Calculated properties

When the potassium manganese chromium chloride K₂MnCrCl₆ (No. 87) is calculated with r2SCAN+U+rVV10, the minimum Cr–Cl interatomic distance is 2.40 angstrom, the minimum Mn–Cl interatomic distance is 2.49 angstrom and the minimum K–Cl interatomic distance is 3.20 angstrom.

We ran r2SCAN meta-GGA on intermetallic Ca₆AgZn (No. 139) and found that its minimum Ca–Ag interatomic distance is 3.19 angstrom, its minimum Ca–Zn interatomic distance is 3.19 angstrom and its nearest-neighbour Ca–Ca distance is 3.55 angstrom.

When the potassium manganese scandium telluride K₃MnSc₃Te₈ (No. 166) is calculated with r2SCAN+rVV10, the minimum Mn–Te interatomic distance is 2.84 angstrom, the minimum Sc–Te interatomic distance is 2.91 angstrom and the minimum K–Te interatomic distance is 3.44 angstrom.

When the cobalt scandium oxide Co₂Sc₂O₇ (No. 88) is calculated with r2SCAN+U, the minimum Co–O interatomic distance is 1.84 angstrom and the minimum Sc–O interatomic distance is 2.05 angstrom.

We ran r2SCAN+rVV10 on Lu2CBr2 (P-3m1) and found that its minimum Lu–C interatomic distance is 2.46 angstrom and its minimum Lu–Br interatomic distance is 2.83 angstrom.

When the potassium calcium technetium oxide K₃Ca₂TcO₆ (No. 12) is calculated with r2SCAN meta-GGA, the minimum Tc–O interatomic distance is 1.98 angstrom, the minimum Ca–O interatomic distance is 2.32 angstrom and the minimum K–O interatomic distance is 2.63 angstrom.

We ran r2SCAN meta-GGA on the uranium tungsten silicide U₂W₃Si₄ (No. 14) and found that its nearest-neighbour Si–Si distance is 2.53 angstrom, its minimum W–Si interatomic distance is 2.53 angstrom and its minimum U–Si interatomic distance is 2.81 angstrom.

We ran r2SCAN meta-GGA on Cu₃GeCl₂F₆ (No. 12) and found that its minimum Ge–F interatomic distance is 1.81 angstrom, its minimum Cu–Cl interatomic distance is 2.22 angstrom and its minimum Cu–F interatomic distance is 2.25 angstrom.

When MnPtHfO6 (P42nm) is calculated with r2SCAN+U, the minimum Mn–O interatomic distance is 1.91 angstrom, the minimum Pt–O interatomic distance is 2.00 angstrom and the minimum Hf–O interatomic distance is 2.04 angstrom.

We ran r2SCAN+U on Na10Mn2O9 (P-1) and found that its minimum Mn–O interatomic distance is 1.77 angstrom and its minimum Na–O interatomic distance is 2.17 angstrom.

When intermetallic La₂Rh₂Zn (No. 71) is calculated with r2SCAN meta-GGA, the minimum Rh–Zn interatomic distance is 2.63 angstrom and the minimum La–Rh interatomic distance is 2.95 angstrom.

We ran r2SCAN+rVV10 on the barium platinum telluride BaPtTe (No. 194) and found that its minimum Pt–Te interatomic distance is 2.68 angstrom and its minimum Ba–Pt interatomic distance is 3.53 angstrom.

We ran r2SCAN meta-GGA on the lanthanum iridium aluminum silicide La₃IrAl₃Si₂ (No. 189) and found that its minimum Ir–Al interatomic distance is 2.71 angstrom, its minimum Al–Si interatomic distance is 2.92 angstrom and its minimum La–Ir interatomic distance is 3.00 angstrom.

When intermetallic CaMg₄Cu₂ (No. 136) is calculated with r2SCAN meta-GGA, the minimum Mg–Cu interatomic distance is 2.70 angstrom and the minimum Ca–Cu interatomic distance is 3.24 angstrom.

When the potassium thallium thulium chloride KTl₂TmCl₆ (No. 148) is calculated with r2SCAN+rVV10, the minimum Tm–Cl interatomic distance is 2.58 angstrom, the minimum K–Cl interatomic distance is 3.03 angstrom and the minimum Tl–Cl interatomic distance is 3.19 angstrom.

We ran r2SCAN meta-GGA on Na₂Cu₃(SeO₃)₄·4H₂O (No. 14) and found that its minimum H–O interatomic distance is 0.98 angstrom, its minimum Se–O interatomic distance is 1.68 angstrom, its minimum Cu–O interatomic distance is 1.94 angstrom and its minimum Na–O interatomic distance is 2.34 angstrom.